InGaZnO4 (amorphous), Ga atom (bonded to 4 O; 3.19 Å from the defect) at an O vacancy holding one H (charge +1; as H on metal; the missing O was bonded to 1 In, 1 Ga and 1 Zn; nearest metals Ga at 2.0 Å, In at 2.3 Å, Zn at 2.5 Å, Ga at 2.8 Å and Ga at 3.2 Å) by r2SCAN (remark: such values missed their lab check; a learned potential made the glass) => ⁷¹Ga quadrupole coupling C_Q (eQV_zz/h) -19.4 MHz, quadrupolar asymmetry parameter ηQ 0.68